Computed values

## K2Fe3(P2O7)2·2H2O (P21/c)
r2SCAN+U results
average volume of potassium atoms by Bader partitioning: 20.4 Å3
average volume of iron atoms by Bader partitioning: 9.7 Å3
average volume of hydrogen atoms by Bader partitioning: 1.7 Å3
average volume of phosphorus atoms by Bader partitioning: 2.9 Å3
average volume of oxygen atoms by Bader partitioning: 15.9 Å3

## Rb2NaNpCl6 (P21/c)
r2SCAN+U results
magnetic moment: 0.40 μB per atom

## hexagonal ordered W0.5Mo0.5Ru3 (No. 187)
r2SCAN results
nearest-neighbour bond length d(Mo–Ru): 2.68 Å
smallest ruthenium–ruthenium separation d_min: 2.68 Å
nearest-neighbour bond length d(W–Ru): 2.68 Å

## monoclinic intermetallic BaScBi2 (No. 12)
r2SCAN+rVV10 results
elastic tensor component C44: 18.1 GPa
elastic tensor component C55: 27.3 GPa
elastic tensor component C66: 21.1 GPa
elastic tensor component C15: -1.7 GPa
elastic tensor component C25: 3.4 GPa
elastic tensor component C35: -6.2 GPa

## cubic intermetallic La12Ru6Sn (No. 204)
r2SCAN results
imaginary part of the interband dielectric function at 3 eV: 15
imaginary part of the interband dielectric function at 5 eV: 7.0

## orthorhombic yttrium nickel carbide Y4Ni2C5 (No. 25)
r2SCAN results
Y 4d projected DOS at the Fermi level (states/eV per Y atom): 0.32
Ni 3d projected DOS at the Fermi level (states/eV per Ni atom): 0.20
C 2p projected DOS at the Fermi level (states/eV per C atom): 0.15

## Cs2RbBi (P63/mmc)
r2SCAN+rVV10 results
me* (DOS): 0.16 m₀
effective density of states for electrons at T = 300 K: 1.5e+18 per cm³
energy of the next conduction band above the lowest one: 1.73 eV
effective mass of a hole (m*h): 1.6 m₀
hole DOS mass mdh: 3.2 m₀
hole effective density of states (Nv) at 300 K: 1.5e+20 per cm³

## orthorhombic magnesium nickel arsenide MgNiAs (No. 62)
r2SCAN results
mean interband ε″ (800–2500 nm): 18

## orthorhombic yttrium indium silicide Y2InSi2 (No. 55)
r2SCAN results
number of electrons in occupied 4d states per Y atom: 2.2
centroid of the occupied Y 4d PDOS (EF = 0): -2.54 eV
number of electrons in occupied 5s states per In atom: 1.2
centroid of the occupied In 5s PDOS (EF = 0): -5.80 eV
number of electrons in occupied 5p states per In atom: 2.1
centroid of the occupied In 5p PDOS (EF = 0): -3.04 eV

## cubic intermetallic Cr3Fe (No. 223)
r2SCAN results
logarithmic volume derivative of the magnetic moment: 3.17
bulk modulus: 99.9 GPa

## FeIr8 (I4/mmm)
r2SCAN results
bulk modulus K: 344 GPa

## LaPdGe3 (P2/m)
r2SCAN results
atomic volume: 20.9 Å³ per atom